r²SCAN+SOC gives the vanadium ruthenium silicide VRu3Si2 (P4/mmm, No. 123) an anisotropy constant K of -0.090 MJ/m³ and an E_MAE of -0.043 meV per magnetic atom.

r²SCAN+SOC gives the La-Co-Sn compound LaCo3Sn2 (P6_3/mmc, No. 194) an anisotropy constant K of -0.55 MJ/m³ and an E_MAE of -0.13 meV per magnetic atom.

r²SCAN+SOC predicts that PbFeF5 (C2/c) has an anisotropy constant K of 0.0027 MJ/m³ and an E_MAE of 0.0019 meV per magnetic atom.

r²SCAN+SOC predicts that ZrCo5B2 (Immm) has an anisotropy constant K of 0.65 MJ/m³, an E_MAE of 0.069 meV per magnetic atom, a magnetocrystalline anisotropy field μ₀H_A of 2.0 T, a magnetic hardness parameter of 1.09 and a theoretical maximum energy product of 139 kJ/m³.

r²SCAN+SOC gives the Mg-V-Pt compound MgVPt2 (P4/mmm, No. 123) an anisotropy constant K of 1.06 MJ/m³ and an E_MAE of 0.40 meV per magnetic atom.

r²SCAN+SOC gives the Y-Fe-Sn compound Y6FeSn2 (P-62m, No. 189) an anisotropy constant K of -0.050 MJ/m³ and an E_MAE of -0.078 meV per magnetic atom.

r²SCAN+SOC gives V4LiOF11 (P1, No. 1) an anisotropy constant K of 0.11 MJ/m³ and an E_MAE of 0.034 meV per magnetic atom.

r²SCAN+SOC gives the Sc-Mn-Al compound Sc8MnAl2 (Immm, No. 71) an anisotropy constant K of 0.032 MJ/m³ and an E_MAE of 0.048 meV per magnetic atom.

r²SCAN+SOC gives the Ti-Mn-Al compound TiMn6Al5 (Immm, No. 71) an anisotropy constant K of 0.085 MJ/m³, an E_MAE of 0.015 meV per magnetic atom, a magnetocrystalline anisotropy field μ₀H_A of 0.17 T, a magnetic hardness parameter of 0.26 and a theoretical maximum energy product of 147 kJ/m³.

r²SCAN+SOC predicts that the Sc-Fe-Au compound Sc4FeAu3 (P4/mmm, No. 123) has an anisotropy constant K of -0.62 MJ/m³ and an E_MAE of -0.58 meV per magnetic atom.

r²SCAN+SOC gives the Y-Mg-Co compound YMgCo (P-62m, No. 189) an anisotropy constant K of 0.11 MJ/m³ and an E_MAE of 0.042 meV per magnetic atom.

r²SCAN+SOC predicts that the Hf-Cr-Al compound HfCrAl5 (P4/mmm, No. 123) has an anisotropy constant K of -0.21 MJ/m³ and an E_MAE of -0.15 meV per magnetic atom.

r²SCAN+SOC gives the chromium palladium telluride CrPd6Te2 (I4mm, No. 107) an anisotropy constant K of 1.44 MJ/m³ and an E_MAE of 1.5 meV per magnetic atom.

r²SCAN+SOC predicts that the Fe-Al compound FeAl5 (Pmma, No. 51) has an anisotropy constant K of 0.061 MJ/m³ and an E_MAE of 0.034 meV per magnetic atom.

r²SCAN+SOC predicts that the Ti-V-Zn compound Ti5VZn4 (P4/mmm, No. 123) has an anisotropy constant K of 0.033 MJ/m³ and an E_MAE of 0.032 meV per magnetic atom.

r²SCAN+SOC predicts that C2H8MnN10 (P2_1, No. 4) has an anisotropy constant K of 0.0018 MJ/m³ and an E_MAE of 0.0023 meV per magnetic atom.

r²SCAN+SOC gives the nickel palladium antimonide NiPd6Sb (C2/m, No. 12) an anisotropy constant K of 0.25 MJ/m³ and an E_MAE of 0.19 meV per magnetic atom.

r²SCAN+SOC predicts that Ta2FeIr9 (P4/mmm) has an anisotropy constant K of -6.31 MJ/m³ and an E_MAE of -6.9 meV per magnetic atom.

r²SCAN+SOC predicts that the Mo-Cr-Rh compound Mo2CrRh9 (P4/mmm, No. 123) has an anisotropy constant K of 0.17 MJ/m³ and an E_MAE of 0.18 meV per magnetic atom.

r²SCAN+SOC predicts that the Ti-Nb-Fe compound Ti4NbFe (C2/m, No. 12) has an anisotropy constant K of 0.065 MJ/m³ and an E_MAE of 0.038 meV per magnetic atom.

r²SCAN+SOC gives the silver manganese selenide AgMnSe2 (P-3m1, No. 164) an anisotropy constant K of -1.10 MJ/m³ and an E_MAE of -0.56 meV per magnetic atom.

r²SCAN+SOC gives the Mg-Fe-Al compound MgFe2Al9 (P6/mmm, No. 191) an anisotropy constant K of 0.096 MJ/m³ and an E_MAE of 0.057 meV per magnetic atom.

r²SCAN+SOC predicts that the Ni-Pt compound NiPt3 (C2/m, No. 12) has an anisotropy constant K of 0.90 MJ/m³, an E_MAE of 0.32 meV per magnetic atom, a magnetocrystalline anisotropy field μ₀H_A of 6.1 T, a magnetic hardness parameter of 2.87 and a theoretical maximum energy product of 27 kJ/m³.

r²SCAN+SOC predicts that the Sc-Ni compound ScNi7 (P-6m2, No. 187) has an anisotropy constant K of 0.31 MJ/m³, an E_MAE of 0.025 meV per magnetic atom, a magnetocrystalline anisotropy field μ₀H_A of 1.7 T, a magnetic hardness parameter of 1.39 and a theoretical maximum energy product of 40 kJ/m³.

r²SCAN+SOC gives the cesium sodium technetium fluoride CsNaTcF6 (P-31c, No. 163) an anisotropy constant K of 0.18 MJ/m³ and an E_MAE of 0.20 meV per magnetic atom.

r²SCAN+SOC gives the V-Ni-Al compound V3Ni12Al (P-6m2, No. 187) an anisotropy constant K of -0.072 MJ/m³ and an E_MAE of -0.039 meV per magnetic atom.

r²SCAN+SOC gives the Cr-Mn compound CrMn3 (P4/mmm, No. 123) an anisotropy constant K of -0.13 MJ/m³ and an E_MAE of -0.012 meV per magnetic atom.

r²SCAN+SOC predicts that CrRh2Zn (P4/mmm) has an anisotropy constant K of 0.11 MJ/m³ and an E_MAE of 0.036 meV per magnetic atom.

r²SCAN+SOC gives the scandium cobalt ruthenium phosphide ScCo3Ru3P4 (P-6m2, No. 187) an anisotropy constant K of 0.20 MJ/m³ and an E_MAE of 0.057 meV per magnetic atom.

r²SCAN+SOC gives Y2Co3Al (P63/mmc) an anisotropy constant K of -0.47 MJ/m³ and an E_MAE of -0.098 meV per magnetic atom.

r²SCAN+SOC predicts that L10 PtCr has an anisotropy constant K of -12.9 MJ/m³ and an E_MAE of -2.3 meV per magnetic atom.

r²SCAN+SOC gives the Sc-Fe-In compound Sc4FeIn3 (P4/mmm, No. 123) an anisotropy constant K of -0.040 MJ/m³ and an E_MAE of -0.042 meV per magnetic atom.